{"formula": "N2(ad) on an Ir(111) slab preloaded with 1.9 C5H4Et groups per nm²", "case": "supercell area of 1.61 nm²", "xc": "RPBE//rev-vdW-DF2", "remark": "the same calculation in rev-vdW-DF2 missed its lab check on clean surfaces; the clean surface's cell may differ in width", "change in adsorption energy relative to the clean surface (positive = weaker binding) [eV]": 0.40}
{"formula": "monoclinic HfO2", "sg": "P21/c", "case": "S on O's site next to interstitial H, on the O site with 3 Hf neighbours at a mean 2.08 Å, net spin 0 μB at charge +3 and 1 μB at charge +2", "xc": "r2SCAN + one-dimensional multiphonon theory with HSE06 coupling", "remark": "it has rearranged away from the named sites; one charge is never the lowest (negative U); the host also self-traps holes; other routes probably dominate; the repulsion is overstated; such values missed their lab check badly, and real capture can be far faster", "direct NMP hole capture cross section, 300 K, charge state +2 [cm²]": 3.2e-23}
{"formula": "amorphous GeSe2", "case": "reaction Ge-Se + H2S → Ge-SH + H-Se of one molecule with one Ge-Se bond, at one 2.39 Å bond picked as typical, with the attacked Ge bonded to 4 Se, and the leaving Se to 2 Ge at an angle of 80° to the bond", "xc": "transition-state theory on r2SCAN+rVV10", "remark": "not checked against measurements; a learned potential made the glass; no tunnelling or back reaction", "log₁₀(k_0/s⁻¹) at 25 °C, with the zero-point term absorbed into the prefactor k_0": 13.1, "decadic logarithm of the rate coefficient in s⁻¹ for a molecule in the site neighbouring the bond at 400 °C": 6.9, "decadic logarithm of the rate in s⁻¹, normalised per bond, with the dissolved molecules in equilibrium with 1 bar of gas at 400 °C": -4.4, "log₁₀(k_0/s⁻¹) at 400 °C, with the zero-point term absorbed into the prefactor k_0": 12.7, "decadic logarithm of the rate coefficient in s⁻¹ for a molecule in the site neighbouring the bond at 900 °C": 9.2, "decadic logarithm of the rate in s⁻¹, normalised per bond, with the dissolved molecules in equilibrium with 1 bar of gas at 900 °C": -0.3}
{"formula": "reaction SiH2I2* → SiHI2* + H* on Si-terminated IrSi(011) (axes b < a < c) precovered with 8.9 Cl per nm²", "case": "supercell area of 1.57 nm²", "xc": "harmonic transition-state theory on rev-vdW-DF2", "remark": "this method missed its lab check on clean surfaces' barriers; it may split as it lands; only an estimate, as no saddle converged", "base-10 logarithm of the forward reaction rate constant in s⁻¹ at 200 °C": 2.7, "base-10 logarithm of the forward reaction rate constant in s⁻¹ at 300 °C": 4.2, "base-10 logarithm of the forward reaction rate constant in s⁻¹ at 400 °C": 5.3}
{"formula": "initially bare Si(111), with adatoms and rest atoms (2×2), after adsorbing 11.7 I per nm²", "case": "1.53 nm² cell", "xc": "RPBE//r2SCAN+rVV10", "remark": "a rebuilt layer, which a real surface needn't reach; r2SCAN+rVV10 missed its lab check on level shifts", "change in the vacuum level from the unmodified surface, with potentials aligned deep in the slab [eV]": 0.86}
{"formula": "wurtzite AlN", "sg": "P63mc", "case": "Be on Al's site next to Zr on Al's site, in its lowest form at each charge", "xc": "HSE06", "remark": "not checked against measurements", "formation energy change ΔE_form at the VBM for defect charge +1 and a -1.5% hydrostatic change in cell volume [meV]": 130, "formation energy change ΔE_form at the VBM for defect charge +1 and a +1.5% hydrostatic change in cell volume [meV]": -131, "ΔE_form (-2% biaxial strain, (001) plane, q = +1, E_F at VBM) [meV]": 91, "ΔE_form (+2% biaxial strain, (001) plane, q = +1, E_F at VBM) [meV]": -118, "E_form(ε = -1%) − E_form(ε = 0), uniaxial σ ∥ [100], q = +1, E_F = E_V, lowest-energy orientation [meV]": 10, "E_form(ε = +1%) − E_form(ε = 0), uniaxial σ ∥ [100], q = +1, E_F = E_V, lowest-energy orientation [meV]": -21}
{"formula": "polar o-phase (Pca21) Hf0.5Zr0.5O2 (001) layer between two grounded Si-terminated CoSi2 (001) contacts", "case": "8 cation planes thick, ordered alloy, fluorite-type CoSi2 strained to fit the film, abrupt single-domain model, polarization counted from cubic fluorite, with 1/2 O added and 1/2 H added for each outermost cation at its top interface", "xc": "TASK on r2SCAN+rVV10 geometries", "remark": "not checked against measurements; the electrode is strained by up to 5.1%; an electrode reconstructed; electrons in the film probably pin an interface's barrier; such voltages were far off in lab checks, mostly with the wrong sign", "internal bias voltage at zero displacement field (top minus bottom electron barrier height) [V]": -0.17}
{"formula": "hydrogen interstitial (H_i) in amorphous In-Mg oxide with In:Mg = 5:1", "case": "145-atom model no. 4", "xc": "HSE06 (relaxed in HSE06) + transition-state theory with r2SCAN prefactors", "remark": "a learned potential made the glass; the activation energy is too high, to judge by measurements on In-Ga-Zn oxides", "log10 of the defect diffusion coefficient in cm²/s for charge state +1 at 100 °C": -13.9, "log10 of the defect diffusion coefficient in cm²/s for charge state +1 at 200 °C": -11.3, "log10 of the defect diffusion coefficient in cm²/s for charge state +1 at 300 °C": -9.6, "log10 of the defect diffusion coefficient in cm²/s for charge state +1 at 400 °C": -8.4}
{"formula": "gas-phase MoOCl3 + CH3CH(CH3)OH ⟶ MoO(CH3CH(CH3)O)Cl2 + HCl", "xc": "ωB97X-D3(BJ)", "entropy of reaction at 298 K and 1 bar [J/(mol K)]": -42.2, "ZPE contribution to the enthalpy of reaction [kJ/mol]": -9.5}
{"formula": "α-quartz SiO2(0001) with a geminal silanol surface concentration of 9.7 × 10¹⁴ cm⁻²", "case": "surface O atom (bonded to H and Si, and to S of the adsorbate; donating an H bond to O; 0.2 Å below the adsorbate-free surface's top heavy atom) beside adsorbed atomic S, surface concentration Γ = 0.70 nm⁻²", "xc": "HSE06 ΔSCF on r2SCAN+rVV10 geometries", "remark": "its lab check passed, but had no case like this; at best metastable, as a reacted form is lower", "binding energy E_b of the oxygen 1s level with respect to the vacuum level of the surface without adsorbates (calibrated to one measured line) [eV]": 539.42, "O 1s chemical shift referenced to the substrate's own O 1s line [eV]": 1.44}
{"formula": "CH2CHCHCH(ads) → CH2CHCCH(ads) + H(ads) on the Rh(100) surface", "xc": "harmonic transition-state theory on optB88-vdW//rev-vdW-DF2", "remark": "the same calculation in rev-vdW-DF2 missed its lab check on barriers", "base-10 logarithm of the forward reaction rate constant in s⁻¹ at 200 °C": 10.4, "base-10 logarithm of the forward reaction rate constant in s⁻¹ at 300 °C": 10.9, "base-10 logarithm of the forward reaction rate constant in s⁻¹ at 400 °C": 11.2, "log10 of the reverse reaction rate per site in s⁻¹ at unit coverages and 300 °C": 7.1}
{"formula": "amorphous GaZnO_x (Ga/Zn = 5/1)", "case": "Ga atom (neighbours O at 1.87, 1.87, 1.91 and 1.97 Å; nearest metal Ga at 2.69 Å; 4.82 Å from the defect) at an O vacancy holding one H (charge 0; as H on metal; the missing O was bonded to 3 Ga; nearest metals Ga at 1.5 Å, Ga at 2.9 Å, Ga at 3.1 Å, Ga at 3.2 Å and Ga at 3.3 Å)", "xc": "LAK on r2SCAN geometries", "remark": "not checked against measurements; a learned potential made the glass; the isotropic part lacks core polarization; this form is never the stable one in HSE06", "⁶⁹Ga isotropic HFC constant [MHz]": 609, "⁶⁹Ga hyperfine tensor principal component with the smallest absolute value [MHz]": 571, "principal value of A(⁶⁹Ga) with the second-largest magnitude [MHz]": 575, "largest-magnitude principal value of the ⁶⁹Ga hyperfine tensor [MHz]": 681}
{"formula": "wet-etch step cleaving the Ge-H bond of Ge(GeH3)3-H (Ge cluster model) with HF2⁻ and NH4⁺ in water", "case": "extra explicit H2O: 3, etchant: 1 mol/L, preassociated, pathway: direct, no adduct", "xc": "r2SCAN-D4/SMD//B3LYP-D4", "remark": "this method missed its lab check; the change with temperature is unreliable; ωB97M-V's barriers for Ge and SiGe are far above those from measured etch rates", "log10 of the Eyring rate constant per bond (s⁻¹) at 80 °C and 1 M preassociated etchant": -6.5}
{"formula": "second transition state in the aqueous cleavage of the Si-O bond of Si(OH)3-OB(OH)2 (a cluster model of borosilicate glass) by F⁻ with NH4⁺", "case": "3 further explicit waters, etchant at 1 mol/L, its parts already together, associative path; at this point: Si-O breaks", "xc": "ωB97M-V/SMD//B3LYP-D4", "Wiberg bond index of the Si–O bond to the leaving group": 0.22, "central Si atomic charge (IAO) [e]": 1.94, "leaving-oxygen IAO charge [e]": -0.87}
{"formula": "RhCl3 adsorbed on Al/Rh-terminated RhAl(110) precovered with 3.0 CH3CH(CH2)CH3 per nm²", "case": "1.01 nm² cell", "xc": "r2SCAN+rVV10//rev-vdW-DF2", "remark": "the same calculation in rev-vdW-DF2 missed its lab check on clean surfaces; the layer rearranges into a higher form than its reference, and a lower one may exist; an adsorbed state may be short-lived; it may split as it lands", "adsorption energy ΔE_ads (exothermic negative) [eV]": -4.98, "change in adsorption energy relative to the clean surface (positive = weaker binding) [eV]": 0.00}
{"formula": "the reaction CH3* → CH2* + H* on Si-terminated PtSi(011) (axes b < a < c) precovered with 15.8 Si per nm²", "case": "1.58 nm² cell", "xc": "rev-vdW-DF2", "remark": "this method missed its lab check on clean surfaces' barriers; the barrier may be too high, as the path starts above the reactants' lowest state; the surface itself rearranges; the search may have missed a lower arrangement of the layer", "ΔE_TS relative to the clean surface (gas-phase reference for both) [eV]": 0.44}
{"formula": "amorphous InZnO_x (In/Zn = 2/1)", "case": "In atom (bonded to 5 O at 2.04 to 2.30 Å), no defects, quench #3", "xc": "r2SCAN with semicore states", "remark": "such values missed their lab check, which had only other elements; a learned potential made the glass", "quadrupole coupling constant C_Q of ¹¹⁵In [MHz]": -205}
{"formula": "uncovered (111) face of copper", "case": "C atom (bonded to 3 H and Si; one of 2 alike) of intact adsorbed SiMe2(OMe)2, surface concentration Γ = 1.14 nm⁻²", "xc": "RPBE ΔSCF on r2SCAN+rVV10 geometries", "remark": "its lab check passed, but had no case like this; the hole is probably overscreened in this small cell", "C 1s binding energy (referenced to the Fermi level, calibrated to one measured line) [eV]": 284.87}
{"formula": "trinickel silicide", "sg": "Pm-3m", "case": "bound He–vacancy pair, with the vacancy on the Ni site,, He coordination: 8 Ni + 4 Si", "xc": "r²SCAN", "q_Bader(He) [e]": -0.11, "He Bader volume [Å³]": 4.6}
{"formula": "monoclinic gallium sesquioxide", "case": "In–Ca defect pair (In_Ga–Ca_Ga), charge +1, spin 1, on the Ga site with 6 O at a mean 2.00 Å and the Ga site with 6 O at a mean 2.00 Å, about C1 symmetry, nucleus: Ga with 6 O at 1.93 to 2.07 Å, 5.26 Å from the atom with the most spin", "xc": "DD-PBE0 on HSE06 geometries", "remark": "the isotropic part lacks core polarization", "A_iso(⁶⁹Ga) [MHz]": -22.0, "⁶⁹Ga anisotropic hyperfine parameter b (A∥ = a + 2b) [MHz]": -0.31}
{"formula": "rutile GeO2", "sg": "P42/mnm", "case": "N on O's site next to N on O's site, charge +1, spin 1/2, about C1 symmetry, nucleus: Ge with 4 O at 1.78 to 1.91 Å and 2 N at 1.92 Å, 1.92 Å from the atom with the most spin", "xc": "PBEsol on HSE06 geometries", "remark": "this charge is never the stable one", "C_Q(⁷³Ge) [MHz]": -28.2, "Voronoi atomic spin population ρ [electrons]": 0.006}
{"formula": "TS1 structure for attack of HCl on HfF3-OHf(OH)3 (a molecular model of HfO2) leading to Hf–O cleavage in water", "case": "3 further explicit waters, etchant at 1 mol/L, its parts already together, a path on which the metal first binds the new group; at this point: Hf-Cl forms", "xc": "ωB97M-V/SMD//B3LYP-D4", "Wiberg bond index of the Hf–O bond to the leaving group": 0.59, "central Hf atomic charge (IAO) [e]": 1.96, "leaving-oxygen IAO charge [e]": -0.80, "Wiberg bond index of the forming Hf–Cl bond": 0.10}
{"formula": "amorphous indium gallium zinc oxide with an atomic ratio of In:Ga:Zn = 1:2:1", "case": "O atom (bonded to 1 In and 2 Ga; 3.58 Å from the defect) at an O vacancy holding one H (charge +1; as H on metal; the missing O was bonded to 1 In, 1 Ga and 1 Zn; nearest metals Zn at 2.0 Å, Ga at 2.0 Å, In at 2.9 Å, Ga at 3.1 Å and Ga at 3.2 Å)", "xc": "r²SCAN", "remark": "not checked against measurements; a learned potential made the glass; without the cell's charged background, about 0.2 eV higher per unit of positive charge; with the core hole its sign may differ", "initial-state O 1s core-level shift (CLS) from the mean O binding energy in the defect-free film [eV]": 0.28, "initial-state O 1s core-level binding energy shift relative to the same atom in the defect-free structure [eV]": 0.00}
{"formula": "CoSi2(111) with an Si-Co-Si surface trilayer, originally bare, with an adsorbed N density of 12.8 atoms nm⁻²", "case": "1.10 nm² supercell", "xc": "rev-vdW-DF2//r2SCAN+rVV10", "remark": "a rebuilt layer, which a real surface needn't reach", "electronic work function [eV]": 4.96, "ΔΦ relative to the unmodified surface [eV]": -0.34}